Computed values

Within r²SCAN+rVV10, a surface Ga atom (bonded to 3 As, and to N of the adsorbate; 0.2 Å below the adsorbate-free surface's top heavy atom) beside intact adsorbed Ta(NMe2)5 on clean GaAs(110) (coverage 0.74 per nm²) is found to have a distance from Ga to its nearest bonded As neighbour of 2.43 Å, a longest Ga–As bond length of 2.52 Å and a distance from surface Ga to the bonded N atom of the adsorbate of 2.03 Å.